Calculated properties

crystal; case; functional; remark; result
substitutional N at the O site in amorphous InGaZnO4; O site originally coordinated by Ga (2.02 Å) and three In (2.11, 2.16, 2.29 Å), EF at the CBM, referenced to ½N2 and ½O2; HISS; "a learned potential made the glass; not checked against measurements, and a related check on crystals missed; one site in one model"; E_form, charge state -1 3.82 eV
interstitial O2 in amorphous In-Ga-O (In:Ga = 1:1); site beside a cavity, triplet O2 when q = 0, no metal–O bond at either end, n-type limit with EF at the CBM, vs. O2 gas; HSE06; "a learned potential made the glass; not checked against measurements, and a related check on crystals missed; without dispersion; one site in one model"; "E_form, charge state 0 1.21 eV; E_form, charge state -1 0.55 eV; E_form, charge state -2 -0.24 eV"
CH3CC adsorbed on Ru(0001) with an O precoverage of 9.8 nm⁻²; surface cell area 1.02 nm²; rev-vdW-DF2; this method missed its lab check on clean surfaces; "formation energy w.r.t. CH4(g) + H2(g) 3.33 eV; adsorption energy difference from the bare surface (positive if weaker) 1.10 eV"
carbon adatom on iodine-precovered rhodium (111) (4.0 × 10¹⁴ I atoms/cm²); surface cell area 1.01 nm²; rev-vdW-DF2; this method missed its lab check on clean surfaces; "formation energy w.r.t. CH4(g) + H2(g) 1.82 eV; adsorption energy difference from the bare surface (positive if weaker) 0.43 eV"
Ti(CH3CH(CH3)O)/Ti5Si3(0001) (Si/Ti termination); -; RPBE//rev-vdW-DF2; "the same calculation in rev-vdW-DF2 missed its lab check; its magnetic state may differ from rev-vdW-DF2's; the program warned about an electronic state"; ΔEf [Ti(s), CH4(g), H2O(g), H2(g) reference] 1.04 eV
MoH2(cyclo[CCHCHCHCH])Cp adsorbed on Mo(321); -; r2SCAN+rVV10//rev-vdW-DF2; "the same calculation in rev-vdW-DF2 missed its lab check; some starts fell apart, so it may be short-lived"; E_f [reference phases: Mo(s), CH4(g), H2(g)] 7.36 eV
Co(CH3NC(CH3)NCH2)* on Co/Si-terminated CoSi2(110); -; r2SCAN+rVV10//rev-vdW-DF2; the same calculation in rev-vdW-DF2 missed its lab check; ΔEf [Co(s), CH4(g), NH3(g), H2(g) reference] 2.82 eV
H adatom on Ir(111) precovered with 2.9 CH2CHCH2 per nm²; surface cell area 1.03 nm²; r2SCAN+rVV10//rev-vdW-DF2; the same calculation in rev-vdW-DF2 missed its lab check on clean surfaces; "E_f [reference species: H2(g)] -0.67 eV; adsorption energy difference from the bare surface (positive if weaker) -0.05 eV"
adsorbed Al(C2H5)3F on Al-terminated RuAl(100); -; r2SCAN+rVV10//rev-vdW-DF2; "the same calculation in rev-vdW-DF2 missed its lab check; some starts fell apart, so it may be short-lived"; ΔEf [Al(s), CH4(g), HF(g), H2(g) reference] 0.89 eV
adsorbed Mo(CO) on silicon-terminated MoSi2(10-11) (hexagonal polymorph); -; rev-vdW-DF2; this method missed its lab check; ΔEf [Mo(s), CH4(g), H2O(g), H2(g) reference] 2.18 eV
CCHCHCHCHC* on Si-terminated C54-TiSi2(111); -; optB88-vdW//rev-vdW-DF2; the same calculation in rev-vdW-DF2 missed its lab check; formation energy w.r.t. CH4(g) + H2(g) 7.17 eV
nitrogen substituting for oxygen in amorphous gallium zinc oxide with Ga:Zn = 2:1; at an O site with original bond lengths of 1.81 and 1.88 Å (Ga–O) and 1.99 Å (Zn–O), EF at the CBM, relative to ½N2 and ½O2; DD-PBE0; "a learned potential made the glass; not checked against measurements, and a related check on crystals missed; a single hole may be bound too weakly; one site in one model"; E_form, charge state 0 4.53 eV
SiH adsorption on Ni-terminated δ-Ni2Si(100), axes ordered b < a < c; -; optB88-vdW//rev-vdW-DF2; the same calculation in rev-vdW-DF2 missed its lab check; formation energy w.r.t. SiH4(g) + H2(g) -0.76 eV
Ti(CH3CH(CH3)O)2N adsorbed on N/Ti-terminated TiN(100); -; optB88-vdW//rev-vdW-DF2; the same calculation in rev-vdW-DF2 missed its lab check; E_f [Ti(s)/CH4(g)/H2O(g)/NH3(g)/H2(g) references] -0.48 eV
CH2C(C)OH adsorbed on Cu(111); -; optB88-vdW//rev-vdW-DF2; the same calculation in rev-vdW-DF2 missed its lab check; reaction energy to form it from the gases CH4, H2O and H2 5.07 eV
oxygen vacancy (V_O) in amorphous indium gallium zinc oxide with In:Ga:Zn = 1:1:2; averaged over sites, EF = CBM, ½O2 reference; HSE06; "a learned potential made the glass; not checked against measurements; some of its traps are shallow in r2SCAN, and may ionise in a larger cell"; E_form, charge state 0 3.48 eV